Calculated properties

[DFT-r2SCAN] orthorhombic strontium ruthenium oxide Sr3Ru2O7 (Ccce, orthorhombic): DOS-weighted average phonon frequency ω_av = 291 cm^-1, Debye temperature from the mean phonon frequency = 559 K, maximum phonon gap = 36 cm^-1, ZPE = 54.2 meV/atom, mass-specific isochoric heat capacity at 298 K = 0.429 kJ/(kg K)